Computed values

1. 4H-SiC, Re substitutional on Si (ReSi), at the k site of Si, total magnetic moment 2 μ_B for q = +1 and 1 μ_B for q = 0: HISS (remark: such values missed their lab check) structural relaxation energy of the q = +1 state from the atomic positions of the q = 0 state 0.31 eV, Huang–Rhys factor for lattice relaxation after the charge-state change 0 → +1, evaluated in charge state +1 6.8, effective mode energy in charge state +1, one-dimensional +1/0 configuration coordinate 36 meV, structural relaxation energy of the q = 0 state from the atomic positions of the q = +1 state 0.28 eV, Huang–Rhys factor for lattice relaxation after the charge-state change +1 → 0, evaluated in charge state 0 6.4, effective mode energy in charge state 0, one-dimensional +1/0 configuration coordinate 34 meV
2. baddeleyite-type HfO2, Ir interstitial (Ir_i), spin state with total moment 2 μB for defect charge +5 and 1 μB for defect charge +4: DD-r2SCAN (remark: an unsure charge correction; such values missed their lab check) structural relaxation energy of the q = +5 state from the atomic positions of the q = +4 state 0.90 eV, Huang–Rhys factor for lattice relaxation after the charge-state change +4 → +5, evaluated in charge state +5 23, effective mode energy in charge state +5, one-dimensional +5/+4 configuration coordinate 31 meV, structural relaxation energy of the q = +4 state from the atomic positions of the q = +5 state 0.97 eV, Huang–Rhys factor for lattice relaxation after the charge-state change +5 → +4, evaluated in charge state +4 25, effective mode energy in charge state +4, one-dimensional +5/+4 configuration coordinate 32 meV
3. low quartz (SiO2), Pd substitutional on Si (PdSi), M_tot = 2 μ_B at q = 0, M_tot = 1 μ_B at q = -1, metastable state at q = 0: DD-r2SCAN (remark: a lower state was found; such values missed their lab check) structural relaxation energy of the q = 0 state from the atomic positions of the q = -1 state 1.08 eV, Huang–Rhys factor for lattice relaxation after the charge-state change -1 → 0, evaluated in charge state 0 39, effective mode energy in charge state 0, one-dimensional 0/-1 configuration coordinate 21 meV, structural relaxation energy of the q = -1 state from the atomic positions of the q = 0 state 1.15 eV, Huang–Rhys factor for lattice relaxation after the charge-state change 0 → -1, evaluated in charge state -1 36, effective mode energy in charge state -1, one-dimensional 0/-1 configuration coordinate 24 meV
4. alpha-Al2O3 (R-3c), Ir on Al's site, net spin 1 μB at charge -1 and 2 μB at charge -2: DD-r2SCAN (remark: one charge is never the lowest (negative U); the spin is unsure; such values missed their lab check) structural relaxation energy of the q = -1 state from the atomic positions of the q = -2 state 1.95 eV, Huang–Rhys factor for lattice relaxation after the charge-state change -2 → -1, evaluated in charge state -1 41, effective mode energy in charge state -1, one-dimensional -1/-2 configuration coordinate 42 meV, structural relaxation energy of the q = -2 state from the atomic positions of the q = -1 state 1.95 eV, Huang–Rhys factor for lattice relaxation after the charge-state change -1 → -2, evaluated in charge state -2 46, effective mode energy in charge state -2, one-dimensional -1/-2 configuration coordinate 36 meV
5. Si, complex formed by substitutional S and the Cl interstitial (S_Si–Cl_i), spin state with total moment 0 μB for defect charge +1 and 1 μB for defect charge 0: HSE06 (remark: it has rearranged away from the named sites; such values missed their lab check) structural relaxation energy of the q = +1 state from the atomic positions of the q = 0 state 0.45 eV
6. zircon-type HfSiO4, P substitutional on Si (PSi), spin state with total moment 1 μB for defect charge 0 and 0 μB for defect charge -1: HSE06 (remark: one charge is never the lowest (negative U); it has rearranged away from the named sites; such values missed their lab check) structural relaxation energy of the q = 0 state from the atomic positions of the q = -1 state 3.02 eV, structural relaxation energy of the q = -1 state from the atomic positions of the q = 0 state 2.33 eV
7. β-Si3N4, Au interstitial (Au_i), spin state with total moment 0 μB for defect charge +1 and 1 μB for defect charge 0: HISS (remark: such values missed their lab check) structural relaxation energy of the q = +1 state from the atomic positions of the q = 0 state 0.97 eV, Huang–Rhys factor for lattice relaxation after the charge-state change 0 → +1, evaluated in charge state +1 14, effective mode energy in charge state +1, one-dimensional +1/0 configuration coordinate 61 meV, structural relaxation energy of the q = 0 state from the atomic positions of the q = +1 state 1.04 eV, Huang–Rhys factor for lattice relaxation after the charge-state change +1 → 0, evaluated in charge state 0 15, effective mode energy in charge state 0, one-dimensional +1/0 configuration coordinate 61 meV
8. monoclinic ZrO2 (P21/c, no. 14), Cr substitutional on Zr (CrZr), spin state with total moment 2 μB for defect charge 0 and 3 μB for defect charge -1: HISS (remark: such values missed their lab check) structural relaxation energy of the q = 0 state from the atomic positions of the q = -1 state 1.18 eV, Huang–Rhys factor for lattice relaxation after the charge-state change -1 → 0, evaluated in charge state 0 22, effective mode energy in charge state 0, one-dimensional 0/-1 configuration coordinate 48 meV, structural relaxation energy of the q = -1 state from the atomic positions of the q = 0 state 1.45 eV, Huang–Rhys factor for lattice relaxation after the charge-state change 0 → -1, evaluated in charge state -1 30, effective mode energy in charge state -1, one-dimensional 0/-1 configuration coordinate 44 meV
9. InGaZnO4 (P2/m, no. 10), oxygen–zinc divacancy (VO–VZn), ordered-cation cell, O site, neighbours 2 Ga + 2 Zn, d_avg = 1.99 Å, M = 0 μB (q = +2), M = 1 μB (q = +1), metastable at q = +1: HSE06 (remark: one charge is never the lowest (negative U); such values missed their lab check) structural relaxation energy of the q = +2 state from the atomic positions of the q = +1 state 1.38 eV, Huang–Rhys factor for lattice relaxation after the charge-state change +1 → +2, evaluated in charge state +2 52, effective mode energy in charge state +2, one-dimensional +2/+1 configuration coordinate 23 meV, effective mode energy in charge state +1, one-dimensional +2/+1 configuration coordinate 21 meV, emission FWHM at 0 K for hole capture in charge state +1 0.51 eV
10. beta-Ga2O3, Tc on Ga's site, on the Ga site with 6 O neighbours at a mean 2.00 Å, net spin 3 μB at charge +1 and 2 μB at charge 0: HSE06 (remark: such values missed their lab check) structural relaxation energy of the q = +1 state from the atomic positions of the q = 0 state 0.85 eV, Huang–Rhys factor for lattice relaxation after the charge-state change 0 → +1, evaluated in charge state +1 14, effective mode energy in charge state +1, one-dimensional +1/0 configuration coordinate 52 meV, structural relaxation energy of the q = 0 state from the atomic positions of the q = +1 state 0.84 eV, Huang–Rhys factor for lattice relaxation after the charge-state change +1 → 0, evaluated in charge state 0 14, effective mode energy in charge state 0, one-dimensional +1/0 configuration coordinate 50 meV
11. GaN, complex formed by an As substitutional on N and the H interstitial (As_N–H_i), M_tot = 1 μ_B at q = 0, M_tot = 0 μ_B at q = -1, metastable state at q = 0: DD-r2SCAN (remark: one charge is never the lowest (negative U); such values missed their lab check) structural relaxation energy of the q = 0 state from the atomic positions of the q = -1 state 0.55 eV, Huang–Rhys factor for lattice relaxation after the charge-state change -1 → 0, evaluated in charge state 0 14, effective mode energy in charge state 0, one-dimensional 0/-1 configuration coordinate 34 meV, structural relaxation energy of the q = -1 state from the atomic positions of the q = 0 state 0.94 eV, Huang–Rhys factor for lattice relaxation after the charge-state change 0 → -1, evaluated in charge state -1 19, effective mode energy in charge state -1, one-dimensional 0/-1 configuration coordinate 45 meV
12. Ge, substitutional Au (AuGe), spin state with total moment 0 μB for defect charge +1 and 1 μB for defect charge 0: r2SCAN (remark: the spin is unsure; depends on the cell's size; such values missed their lab check) structural relaxation energy of the q = +1 state from the atomic positions of the q = 0 state 0.03 eV, Huang–Rhys factor for lattice relaxation after the charge-state change 0 → +1, evaluated in charge state +1 5.1, effective mode energy in charge state +1, one-dimensional +1/0 configuration coordinate 6 meV, structural relaxation energy of the q = 0 state from the atomic positions of the q = +1 state 0.03 eV, Huang–Rhys factor for lattice relaxation after the charge-state change +1 → 0, evaluated in charge state 0 4.1, effective mode energy in charge state 0, one-dimensional +1/0 configuration coordinate 8 meV